Calculated properties

[r2SCAN] AgCu8B8C31N32 in Cm: bulk modulus B_0 = 55 GPa